{"formula": "hydroxylated wurtzite ZnO(0001), with 5.6 bridging OH per nm²", "case": "ordered monolayer of the aminosilane C10H17NSi (O-H* + R-SiMe2(NMe2) → O-SiMe2R* + HNMe2, R = phenyl)", "xc": "rev-vdW-DF2", "remark": "this kind of calculation missed its lab check; the polar slab has an unscreened field; at one density or more, includes a rearrangement of the surface", "packing density with the lowest energy per molecule (out of 2.22 and 2.77) [molecules/nm²]": 2.22}
{"formula": "bare RuAl(110)", "case": "ordered monolayer of the alkyne C8H6 (R-C≡CH → RCC* + ½ H2, R = phenyl)", "xc": "r²SCAN+rVV10 on rev-vdW-DF2 geometries", "remark": "this kind of calculation missed its lab check; r2SCAN+rVV10's magnetism here may be an artefact", "packing density with the lowest energy per molecule (out of 3.19 and 3.99) [molecules/nm²]": 3.99}
{"formula": "bare WC(0001), ending in W", "case": "ordered monolayer of the thiol C8H18S (R-SH → RS* + ½ H2, R = octyl)", "xc": "rev-vdW-DF2", "remark": "this kind of calculation missed its lab check", "packing density with the lowest energy per molecule (out of 3.9, 4.55 and 5.47) [molecules/nm²]": 3.90}
{"formula": "bare Pt(111)", "case": "ordered monolayer of the alcohol C12H26O (R-OH → RO* + ½ H2, R = dodecyl)", "xc": "BEEF-vdW on rev-vdW-DF2 geometries", "remark": "this kind of calculation missed its lab check", "packing density with the lowest energy per molecule (out of 3.75, 4.28 and 5) [molecules/nm²]": 3.75}